amorphous In-Zn oxide (In:Zn = 1:3), O atom (bonded to 1 In and 3 Zn; 2.22 Å from the defect) at interstitial H (charge +1; as a hydroxyl; nearest metals Zn at 2.3 Å, Zn at 2.4 Å, Zn at 2.5 Å, Zn at 2.6 Å and Zn at 2.7 Å) by r²SCAN (remark: not checked against measurements; a learned potential made the glass; without the cell's charged background, about 0.2 eV higher per unit of positive charge; with the core hole its sign may differ) => O 1s XPS binding energy shift (initial-state approximation) referenced to the mean of all O sites in the defect-free film -0.35 eV, defect-induced initial-state shift in the O 1s binding energy of the same atom 0.05 eV
amorphous InZnO_x (In/Zn = 1/1), O atom (bonded to 3 In; 2.67 Å from the defect) at interstitial H (charge +1; as a hydroxyl; nearest metals Zn at 2.4 Å, Zn at 2.6 Å, In at 2.6 Å, In at 2.8 Å and In at 3.0 Å) by r²SCAN (remark: not checked against measurements; a learned potential made the glass; without the cell's charged background, about 0.2 eV higher per unit of positive charge; with the core hole its sign may differ) => O 1s XPS binding energy shift (initial-state approximation) referenced to the mean of all O sites in the defect-free film -0.34 eV, defect-induced initial-state shift in the O 1s binding energy of the same atom 0.10 eV
In-Ga-Zn oxide (amorphous, 2:2:1 metal atomic ratio), O atom (bonded to 1 In and 2 Ga; 3.42 Å from the defect) at interstitial H (charge -1; as H on metal; nearest metals In at 1.9 Å, In at 2.0 Å, In at 2.2 Å, Zn at 2.9 Å and Ga at 3.2 Å) by r²SCAN (remark: not checked against measurements; a learned potential made the glass; usually not the lowest form at this charge; without the cell's charged background, about 0.2 eV higher per unit of positive charge; with the core hole its sign may differ) => O 1s XPS binding energy shift (initial-state approximation) referenced to the mean of all O sites in the defect-free film -0.21 eV, defect-induced initial-state shift in the O 1s binding energy of the same atom 0.00 eV
In-Ga-Zn oxide (amorphous, 1:4:1 metal atomic ratio), O atom (bonded to 1 In, 1 Ga and 2 Zn; 2.62 Å from the defect) at interstitial H (charge -1; as H on metal; nearest metals Ga at 1.6 Å, Zn at 2.5 Å, Ga at 2.7 Å, In at 2.9 Å and In at 3.3 Å) by r²SCAN (remark: not checked against measurements; a learned potential made the glass; usually not the lowest form at this charge; without the cell's charged background, about 0.2 eV higher per unit of positive charge; with the core hole its sign may differ) => O 1s XPS binding energy shift (initial-state approximation) referenced to the mean of all O sites in the defect-free film 0.14 eV, defect-induced initial-state shift in the O 1s binding energy of the same atom 0.06 eV
InGaZnO4 (amorphous, low density, 5.53 g/cm³), O atom (bonded to 1 In, 1 Ga and 1 Zn; 2.79 Å from the defect) at an O vacancy holding one H (charge -1; as H on metal; the missing O was bonded to 4 In; nearest metals In at 1.9 Å, In at 2.0 Å, In at 2.5 Å, In at 2.7 Å and Ga at 3.6 Å) by r²SCAN (remark: not checked against measurements; a learned potential made the glass; metals trap two of the electrons, and in HSE06 such forms are almost never as stable as charge +1; includes a lasting rearrangement of the glass; without the cell's charged background, about 0.2 eV higher per unit of positive charge; with the core hole its sign may differ) => O 1s XPS binding energy shift (initial-state approximation) referenced to the mean of all O sites in the defect-free film 0.32 eV, defect-induced initial-state shift in the O 1s binding energy of the same atom 0.28 eV
amorphous In-Ga-Zn oxide (In:Ga:Zn = 2:1:1), O atom (neighbours Ga at 1.83 Å (which has 4 O), Zn at 1.94 Å (4 O), In at 2.10 Å (5 O); 3.05 Å from the defect) at an O vacancy (charge +2; the missing O was bonded to 1 In, 2 Ga and 1 Zn; nearest metals Ga at 2.1 Å, Ga at 2.2 Å, In at 2.7 Å, Ga at 3.0 Å and Zn at 3.1 Å) by r²SCAN (remark: not checked against measurements; a learned potential made the glass; includes a lasting rearrangement of the glass; without the cell's charged background, about 0.2 eV higher per unit of positive charge; with the core hole its sign may differ) => O 1s XPS binding energy shift (initial-state approximation) referenced to the mean of all O sites in the defect-free film 0.15 eV, defect-induced initial-state shift in the O 1s binding energy of the same atom 0.41 eV
amorphous GaZnO_x (Ga/Zn = 1/1), O atom (bonded to 2 Ga and 2 Zn; 2.74 Å from the defect) at interstitial H (charge -1; as a hydroxyl; nearest metals Ga at 2.4 Å, Ga at 2.5 Å, Zn at 2.5 Å, Ga at 2.7 Å and Ga at 2.9 Å) by r²SCAN (remark: not checked against measurements; a learned potential made the glass; metals trap two of the electrons, and in HSE06 such forms are almost never as stable as charge +1; includes a lasting rearrangement of the glass; without the cell's charged background, about 0.2 eV higher per unit of positive charge; with the core hole its sign may differ) => O 1s XPS binding energy shift (initial-state approximation) referenced to the mean of all O sites in the defect-free film 0.18 eV, defect-induced initial-state shift in the O 1s binding energy of the same atom -0.10 eV
amorphous In-Ga-Zn oxide (In:Ga:Zn = 3:1:1), O atom (bonded to 2 In and 2 Zn; 3.94 Å from the defect) at interstitial H (charge -1; as H on metal; nearest metals Zn at 1.7 Å, In at 1.9 Å, Zn at 2.5 Å, Ga at 3.0 Å and In at 3.1 Å) by r²SCAN (remark: not checked against measurements; a learned potential made the glass; usually not the lowest form at this charge; without the cell's charged background, about 0.2 eV higher per unit of positive charge; with the core hole its sign may differ) => O 1s XPS binding energy shift (initial-state approximation) referenced to the mean of all O sites in the defect-free film -0.07 eV, defect-induced initial-state shift in the O 1s binding energy of the same atom -0.07 eV
amorphous InGaO_x (In/Ga = 2/1), O atom (bonded to 4 In; 2.72 Å from the defect) at interstitial H (charge +1; as a hydroxyl; nearest metals In at 2.4 Å, In at 2.6 Å, In at 2.7 Å, In at 2.7 Å and Ga at 2.9 Å) by r²SCAN (remark: not checked against measurements; a learned potential made the glass; without the cell's charged background, about 0.2 eV higher per unit of positive charge; with the core hole its sign may differ) => O 1s XPS binding energy shift (initial-state approximation) referenced to the mean of all O sites in the defect-free film -0.05 eV, defect-induced initial-state shift in the O 1s binding energy of the same atom -0.01 eV
In-Ga-Zn oxide (amorphous, 4:2:3 metal atomic ratio), O atom (bonded to 3 In and 1 Zn; 3.17 Å from the defect) at interstitial H (charge +1; as a hydroxyl; nearest metals Zn at 2.4 Å, In at 2.5 Å, Zn at 2.5 Å, In at 2.6 Å and In at 2.6 Å) by r²SCAN (remark: not checked against measurements; a learned potential made the glass; without the cell's charged background, about 0.2 eV higher per unit of positive charge; with the core hole its sign may differ) => O 1s XPS binding energy shift (initial-state approximation) referenced to the mean of all O sites in the defect-free film -0.27 eV, defect-induced initial-state shift in the O 1s binding energy of the same atom 0.12 eV
In-Ga-Zn oxide (amorphous, 1:3:2 metal atomic ratio), O atom (bonded to 2 Ga and 1 Zn; 3.58 Å from the defect) at interstitial H (charge -1; as a hydroxyl; nearest metals Ga at 2.4 Å, Zn at 2.5 Å, Zn at 2.5 Å, Zn at 2.7 Å and Ga at 2.7 Å) by r²SCAN (remark: not checked against measurements; a learned potential made the glass; metals trap two of the electrons, and in HSE06 such forms are almost never as stable as charge +1; includes a lasting rearrangement of the glass; without the cell's charged background, about 0.2 eV higher per unit of positive charge; with the core hole its sign may differ) => O 1s XPS binding energy shift (initial-state approximation) referenced to the mean of all O sites in the defect-free film -0.14 eV, defect-induced initial-state shift in the O 1s binding energy of the same atom 0.11 eV
amorphous In-Zn oxide (In:Zn = 2:1), O atom (bonded to 3 In; 3.79 Å from the defect) at interstitial H (charge -1; as a hydroxyl; nearest metals Zn at 2.3 Å, Zn at 2.5 Å, In at 2.7 Å, In at 2.9 Å and In at 2.9 Å) by r²SCAN (remark: not checked against measurements; a learned potential made the glass; it may ionize in a larger cell; metals trap two of the electrons, and in HSE06 such forms are almost never as stable as charge +1; includes a lasting rearrangement of the glass; without the cell's charged background, about 0.2 eV higher per unit of positive charge; with the core hole its sign may differ) => O 1s XPS binding energy shift (initial-state approximation) referenced to the mean of all O sites in the defect-free film -0.15 eV, defect-induced initial-state shift in the O 1s binding energy of the same atom 0.18 eV
amorphous In-Ga oxide (In:Ga = 1:1), O atom (bonded to 2 In and 1 Ga; 2.99 Å from the defect) at interstitial H (charge -1; as H on metal; nearest metals Ga at 1.7 Å, In at 2.0 Å, In at 2.7 Å, Ga at 3.0 Å and In at 3.6 Å) by r²SCAN (remark: not checked against measurements; a learned potential made the glass; usually not the lowest form at this charge; without the cell's charged background, about 0.2 eV higher per unit of positive charge; with the core hole its sign may differ) => O 1s XPS binding energy shift (initial-state approximation) referenced to the mean of all O sites in the defect-free film -0.74 eV, defect-induced initial-state shift in the O 1s binding energy of the same atom -0.30 eV
amorphous InGaO_x (In/Ga = 3/1), O atom (bonded to 3 Ga; 3.02 Å from the defect) at an O vacancy (charge 0; the missing O was bonded to 1 In and 2 Ga; nearest metals Ga at 1.5 Å, In at 1.9 Å, Ga at 2.4 Å, Ga at 2.7 Å and Ga at 3.5 Å) by r²SCAN (remark: not checked against measurements; a learned potential made the glass; with the core hole its sign may differ) => O 1s XPS binding energy shift (initial-state approximation) referenced to the mean of all O sites in the defect-free film 0.36 eV, defect-induced initial-state shift in the O 1s binding energy of the same atom 0.06 eV
In-Ga-Zn oxide (amorphous, 10:1:1 metal atomic ratio), O atom (bonded to 3 In and 1 Ga; 3.88 Å from the defect) at an O vacancy holding two H (charge 0; as two H on metals; the missing O was bonded to 4 In; nearest metals In at 2.1 Å, In at 2.2 Å, In at 2.3 Å, In at 2.3 Å and In at 3.4 Å) by r²SCAN (remark: not checked against measurements; a learned potential made the glass; with the core hole its sign may differ) => O 1s XPS binding energy shift (initial-state approximation) referenced to the mean of all O sites in the defect-free film 0.42 eV, defect-induced initial-state shift in the O 1s binding energy of the same atom -0.08 eV
amorphous InZnO_x (In/Zn = 5/1), O atom (bonded to 3 In and 1 Zn; to 4 In without the defect; 3.46 Å from the defect) at an O vacancy (charge 0; the missing O was bonded to 4 In; nearest metals In at 1.8 Å, In at 2.0 Å, In at 2.8 Å, In at 2.8 Å and In at 3.7 Å) by r²SCAN (remark: not checked against measurements; a learned potential made the glass; the structure isn't a minimum in HSE06; it may ionize in a larger cell; includes a lasting rearrangement of the glass; with the core hole its sign may differ) => O 1s XPS binding energy shift (initial-state approximation) referenced to the mean of all O sites in the defect-free film -0.51 eV, defect-induced initial-state shift in the O 1s binding energy of the same atom -0.14 eV
In-Ga-Zn oxide (amorphous, 5:1:6 metal atomic ratio), O atom (bonded to 4 Zn; 3.75 Å from the defect) at interstitial H (charge +1; as a hydroxyl; nearest metals Zn at 2.5 Å, In at 2.6 Å, In at 2.7 Å, In at 3.1 Å and Ga at 3.2 Å) by r²SCAN (remark: not checked against measurements; a learned potential made the glass; without the cell's charged background, about 0.2 eV higher per unit of positive charge; with the core hole its sign may differ) => O 1s XPS binding energy shift (initial-state approximation) referenced to the mean of all O sites in the defect-free film 0.18 eV, defect-induced initial-state shift in the O 1s binding energy of the same atom 0.15 eV
In-Ga-Zn oxide (amorphous, 2:1:3 metal atomic ratio), O atom (bonded to 1 Ga and 3 Zn; 2.43 Å from the defect) at interstitial H (charge -1; as H on metal; nearest metals Ga at 1.7 Å, Zn at 2.0 Å, Zn at 2.4 Å, Zn at 2.8 Å and Zn at 3.2 Å) by r²SCAN (remark: not checked against measurements; a learned potential made the glass; usually not the lowest form at this charge; without the cell's charged background, about 0.2 eV higher per unit of positive charge; with the core hole its sign may differ) => O 1s XPS binding energy shift (initial-state approximation) referenced to the mean of all O sites in the defect-free film -0.34 eV, defect-induced initial-state shift in the O 1s binding energy of the same atom -0.41 eV
amorphous In2O3 (a-In2O3), O atom (bonded to 4 In; 2.45 Å from the defect) at interstitial H (charge -1; as H on metal; nearest metals In at 1.9 Å, In at 2.0 Å, In at 2.8 Å, In at 2.8 Å and In at 3.3 Å) by r²SCAN (remark: not checked against measurements; a learned potential made the glass; usually not the lowest form at this charge; without the cell's charged background, about 0.2 eV higher per unit of positive charge; with the core hole its sign may differ) => O 1s XPS binding energy shift (initial-state approximation) referenced to the mean of all O sites in the defect-free film -0.17 eV, defect-induced initial-state shift in the O 1s binding energy of the same atom -0.13 eV
amorphous GaZnO_x (Ga/Zn = 5/1), O atom (bonded to 2 Ga and 1 Zn; 2.60 Å from the defect) at an O vacancy holding one H (charge +1; as H on metal; the missing O was bonded to 3 Ga; nearest metals Ga at 2.0 Å, Ga at 2.4 Å, Ga at 2.5 Å, Ga at 3.1 Å and Zn at 3.5 Å) by r²SCAN (remark: not checked against measurements; a learned potential made the glass; without the cell's charged background, about 0.2 eV higher per unit of positive charge; with the core hole its sign may differ) => O 1s XPS binding energy shift (initial-state approximation) referenced to the mean of all O sites in the defect-free film 0.03 eV, defect-induced initial-state shift in the O 1s binding energy of the same atom -0.02 eV
amorphous InZnO_x (In/Zn = 1/2), O atom (bonded to 3 In; to 3 In and 1 Zn without the defect; 2.76 Å from the defect) at an O vacancy holding one H (charge -1; as H on metal; the missing O was bonded to 1 In and 3 Zn; nearest metals In at 1.9 Å, Zn at 1.9 Å, Zn at 2.3 Å, Zn at 2.4 Å and Zn at 3.6 Å) by r²SCAN (remark: not checked against measurements; a learned potential made the glass; it may ionize in a larger cell; metals trap two of the electrons, and in HSE06 such forms are almost never as stable as charge +1; without the cell's charged background, about 0.2 eV higher per unit of positive charge; with the core hole its sign may differ) => O 1s XPS binding energy shift (initial-state approximation) referenced to the mean of all O sites in the defect-free film 0.00 eV, defect-induced initial-state shift in the O 1s binding energy of the same atom -0.12 eV
In-Ga-Zn oxide (amorphous, 4:1:1 metal atomic ratio), O atom (bonded to 3 In; to 4 In without the defect; 2.83 Å from the defect) at interstitial H (charge -1; as a hydroxyl; nearest metals In at 2.6 Å, In at 2.6 Å, Zn at 2.7 Å, In at 2.8 Å and In at 2.8 Å) by r²SCAN (remark: not checked against measurements; a learned potential made the glass; metals trap two of the electrons, and in HSE06 such forms are almost never as stable as charge +1; without the cell's charged background, about 0.2 eV higher per unit of positive charge; with the core hole its sign may differ) => O 1s XPS binding energy shift (initial-state approximation) referenced to the mean of all O sites in the defect-free film -0.43 eV, defect-induced initial-state shift in the O 1s binding energy of the same atom -0.08 eV
In-Ga-Zn oxide (amorphous, 1:1:4 metal atomic ratio), O atom (bonded to 1 In, 1 Ga and 1 Zn; 3.45 Å from the defect) at an O vacancy (charge +2; the missing O was bonded to 1 In and 3 Zn; nearest metals Zn at 2.0 Å, Zn at 2.3 Å, In at 2.4 Å, Zn at 2.6 Å and Zn at 3.3 Å) by r²SCAN (remark: not checked against measurements; a learned potential made the glass; without the cell's charged background, about 0.2 eV higher per unit of positive charge; with the core hole its sign may differ) => O 1s XPS binding energy shift (initial-state approximation) referenced to the mean of all O sites in the defect-free film 0.25 eV, defect-induced initial-state shift in the O 1s binding energy of the same atom 0.29 eV
In-Ga-Zn oxide (amorphous, 3:2:1 metal atomic ratio), O atom (bonded to 2 In and 1 Ga; 2.96 Å from the defect) at an O vacancy (charge 0; the missing O was bonded to 2 In, 1 Ga and 1 Zn; nearest metals Zn at 1.7 Å, Ga at 1.7 Å, In at 2.6 Å, In at 3.0 Å and In at 3.7 Å) by r²SCAN (remark: not checked against measurements; a learned potential made the glass; with the core hole its sign may differ) => O 1s XPS binding energy shift (initial-state approximation) referenced to the mean of all O sites in the defect-free film -0.34 eV, defect-induced initial-state shift in the O 1s binding energy of the same atom 0.00 eV